Calculated properties

According to binary-encounter-Bethe (BEB) theory on G0W0 levels//ωB97X-D3(BJ), gaseous InClI2 (name: chlorodiiodoindium) (remark: not checked against measurements) has a total ionization cross section at an incident electron energy of 100 eV of 16.6 Å², a total ionization cross section at an incident electron energy of 200 eV of 12.6 Å², a total ionization cross section at an incident electron energy of 500 eV of 7.20 Å² and a total ionization cross section at an incident electron energy of 1000 eV of 4.34 Å².

According to binary-encounter-Bethe (BEB) theory on G0W0 levels//ωB97X-D3(BJ), gaseous SiF2Cl (name: chlorodifluorosilyl radical) (remark: not checked against measurements) has a total ionization cross section at an incident electron energy of 100 eV of 7.82 Å², a total ionization cross section at an incident electron energy of 200 eV of 6.58 Å², a total ionization cross section at an incident electron energy of 500 eV of 4.06 Å² and a total ionization cross section at an incident electron energy of 1000 eV of 2.51 Å².

At the binary-encounter-Bethe (BEB) theory on G0W0 levels//ωB97X-D3(BJ) level, gaseous NBr (name: nitrogen monobromide) (remark: not checked against measurements) shows a total ionization cross section at an incident electron energy of 100 eV of 5.44 Å², a total ionization cross section at an incident electron energy of 200 eV of 4.27 Å², a total ionization cross section at an incident electron energy of 500 eV of 2.48 Å² and a total ionization cross section at an incident electron energy of 1000 eV of 1.49 Å².

According to binary-encounter-Bethe (BEB) theory on G0W0 levels//ωB97X-D3(BJ), gaseous SiH3(OAc) (name: (acetato)silane) (remark: not checked against measurements) has a total ionization cross section at an incident electron energy of 100 eV of 11.5 Å², a total ionization cross section at an incident electron energy of 200 eV of 9.39 Å², a total ionization cross section at an incident electron energy of 500 eV of 5.62 Å² and a total ionization cross section at an incident electron energy of 1000 eV of 3.44 Å².

According to binary-encounter-Bethe (BEB) theory on G0W0 levels//ωB97X-D3(BJ), gaseous GeF4(py) (name: tetrafluoro(pyridine)germanium) (remark: not checked against measurements) has a total ionization cross section at an incident electron energy of 100 eV of 19.1 Å², a total ionization cross section at an incident electron energy of 200 eV of 16.4 Å², a total ionization cross section at an incident electron energy of 500 eV of 10.3 Å² and a total ionization cross section at an incident electron energy of 1000 eV of 6.38 Å².

According to binary-encounter-Bethe (BEB) theory on G0W0 levels//ωB97X-D3(BJ), gaseous ZrCl3(OCH2CF3) (name: trichloro(2,2,2-trifluoroethoxo)zirconium) (remark: not checked against measurements) has a total ionization cross section at an incident electron energy of 100 eV of 22.2 Å², a total ionization cross section at an incident electron energy of 200 eV of 18.4 Å², a total ionization cross section at an incident electron energy of 500 eV of 11.2 Å² and a total ionization cross section at an incident electron energy of 1000 eV of 6.90 Å².

According to binary-encounter-Bethe (BEB) theory on G0W0 levels//ωB97X-D3(BJ), gaseous SnCl4(PH3) (name: tetrachloro(phosphine)tin) (remark: not checked against measurements) has a total ionization cross section at an incident electron energy of 100 eV of 20.9 Å², a total ionization cross section at an incident electron energy of 200 eV of 15.7 Å², a total ionization cross section at an incident electron energy of 500 eV of 8.85 Å² and a total ionization cross section at an incident electron energy of 1000 eV of 5.27 Å².

At the binary-encounter-Bethe (BEB) theory on G0W0 levels//ωB97X-D3(BJ) level, gaseous InCl3(NCMe) (name: (acetonitrile)trichloroindium) (remark: not checked against measurements) shows a total ionization cross section at an incident electron energy of 100 eV of 20.0 Å², a total ionization cross section at an incident electron energy of 200 eV of 16.0 Å², a total ionization cross section at an incident electron energy of 500 eV of 9.45 Å² and a total ionization cross section at an incident electron energy of 1000 eV of 5.76 Å².